First-principles data

With r²SCAN, we obtain for AuAlS₂ (No. 160) a harmonic average of the effective mass of holes over crystal directions of 0.624 m_e and a median photon energy of the optical transitions of 5.303 eV. Calculations on SnH₃Br (No. 36) with LDA yield a harmonic average of the effective mass of holes over crystal directions of 0.907 m_e. Calculations on C₁₆H₂Br₂F₁₀N₄ (No. 2) (at 2 GPa) with vdW-DF2 yield a harmonic average of the effective mass of holes over crystal directions of 2.591 m_e. Calculations on ScBiSe₃ (No. 11) with r²SCAN yield a harmonic average of the effective mass of holes over crystal directions of 0.503 m_e, a G_Hill of 14.47 GPa, a VRH Young's modulus of 37.23 GPa, a ν_VRH of 0.286 and a polycrystalline P-wave velocity of 2.899 km/s. Calculations on BaGa₂Se₄ (No. 66) (+1.5% biaxial strain in the (010) plane) with SCAN yield a harmonic average of the effective mass of holes over crystal directions of 0.639 m_e. Calculations on Hg₂Mg₃Se₄Te (No. 44) with r²SCAN (remark: doubtful) yield a harmonic average of the effective mass of holes over crystal directions of 0.335 m_e. Calculations on SNF₃ (No. 62) (at 6 GPa) with rev-vdW-DF2 yield a harmonic average of the effective mass of holes over crystal directions of 1.917 m_e. With r²SCAN+D4, we obtain for Rb₂HgSe₂ (No. 12) (on the lattice of Cs2HgSe2) (remark: doubtful: a control may not isolate what it is meant to, or may not be quite as described) a harmonic average of the effective mass of holes over crystal directions of 1.220 m_e. Calculations on HfTi2Pd4Sb4 (Ama2) with GGA-PBEsol (remark: doubtful) yield a harmonic average of the effective mass of holes over crystal directions of 0.605 m_e. Calculations on Ba2I3Br (P-3m1) with r²SCAN-L yield a harmonic average of the effective mass of holes over crystal directions of 0.838 m_e. With r²SCAN+D3(BJ), we obtain for CCl₃F₃Si (No. 12) (remark: doubtful) a harmonic average of the effective mass of holes over crystal directions of 2.701 m_e. With LDA, we obtain for C₁₀H₁₄MgN₄O₈ (No. 2) (at 3 GPa) (remark: doubtful) a harmonic average of the effective mass of holes over crystal directions of 6.503 m_e. Calculations on HgO (P3221) (-1% uniaxial strain along [11-20]) with r²SCAN+D3(BJ) (remark: doubtful) yield a harmonic average of the effective mass of holes over crystal directions of 1.533 m_e. With GGA-PBEsol, we obtain for Cd₄SSe₂Te (No. 25) (at 2 GPa) (remark: doubtful) a harmonic average of the effective mass of holes over crystal directions of 0.148 m_e. With r²SCAN, we obtain for RbBrF₂ (No. 166) (on the lattice of CsBrF2) (remark: doubtful) a harmonic average of the effective mass of holes over crystal directions of 4.154 m_e. Calculations on Zn2Ge2As3P (C2) with r²SCAN yield a harmonic average of the effective mass of holes over crystal directions of 0.136 m_e. With rVV10, we obtain for C18H4F4N4S4 (P-1) a harmonic average of the effective mass of holes over crystal directions of 2.829 m_e. With SG4, we obtain for C₄H₉N₅ (No. 15) (remark: doubtful) a harmonic average of the effective mass of holes over crystal directions of 3.609 m_e. Calculations on HgB₂GeO₆ (No. 148) (-2.25% biaxial strain in the (11-20) plane) with GGA-PBEsol yield a harmonic average of the effective mass of holes over crystal directions of 1.738 m_e, an elastic strain energy of 8.434 meV/atom and a ⟨σ∥⟩ (tension positive) of -6.129 GPa. Calculations on SiCl₂F₃I (No. 64) (at 0.5 GPa) with r²SCAN+D3(BJ) yield a harmonic average of the effective mass of holes over crystal directions of 1.305 m_e. Calculations on NaBa₄Ta₃O₁₂ (No. 229) (+1.5% shear strain between [110] and [001]) with GGA-PBEsol (remark: doubtful) yield a harmonic average of the effective mass of holes over crystal directions of 3.242 m_e. Calculations on O1-nickel dioxide (No. 164) (+1.5% uniaxial strain along [0001]) with r²SCAN+D3(BJ) yield a harmonic average of the effective mass of holes over crystal directions of 3.400 m_e, an elastic strain energy of 0.239 meV/atom and a stress along the uniaxial loading direction (positive for tension) of 0.507 GPa. With LDA, we obtain for potassium hexafluoroantimonate (No. 225) (+0.5% uniaxial strain along [001]) (remark: doubtful) a harmonic average of the effective mass of holes over crystal directions of 8.943 m_e. With rVV10, we obtain for C₁₀H₆P₄O₄ (No. 69) (remark: doubtful: the gap is so narrow that the bands may be inverted) a harmonic average of the effective mass of holes over crystal directions of 0.185 m_e. With AK13, we obtain for Cu2InAlSe4 (Aem2) (remark: doubtful) a harmonic average of the effective mass of holes over crystal directions of 0.794 m_e. Calculations on InGaO₃ (No. 169) (-3% uniaxial strain along [0001], other dimensions held) with GGA-PBEsol (remark: doubtful) yield a harmonic average of the effective mass of holes over crystal directions of 5.732 m_e. With r²SCAN+D3(BJ), we obtain for beta-vanadium pentoxide (+1% biaxial strain in the (001) plane) a harmonic average of the effective mass of holes over crystal directions of 2.227 m_e, an elastic strain energy of 1.741 meV/atom and a ⟨σ∥⟩ (tension positive) of 2.717 GPa. With r²SCAN, we obtain for tetragonal calcium titanate (No. 140) (-2.25% uniaxial strain along [001]) a harmonic average of the effective mass of holes over crystal directions of 1.890 m_e, an elastic strain energy of 6.268 meV/atom and a stress along the uniaxial loading direction (positive for tension) of -7.948 GPa. Calculations on hcp Ar (P63/mmc) with LDA yield a harmonic average of the effective mass of holes over crystal directions of 1.959 m_e. Calculations on In₂Al₃P₅ (No. 160) (-0.75% biaxial strain in the (10-10) plane) with r²SCAN yield a harmonic average of the effective mass of holes over crystal directions of 0.357 m_e, an elastic strain energy of 1.316 meV/atom and a ⟨σ∥⟩ (tension positive) of -1.223 GPa. With LDA, we obtain for yttrium oxyiodide (No. 166) a harmonic average of the effective mass of holes over crystal directions of 0.673 m_e. With LDA, we obtain for 1T-hafnium disulfide (No. 164) (+2% uniaxial strain along [0001], other dimensions held) a harmonic average of the effective mass of holes over crystal directions of 0.339 m_e.